First-principles data

Zn3SSe2 (I-4m2, #119) by DFT-PBEsol -> volume per atom 21 Å³/atom
GaInNa2Te4 (I-4, #82) by DFT-r2SCAN -> volume per atom 36 Å³/atom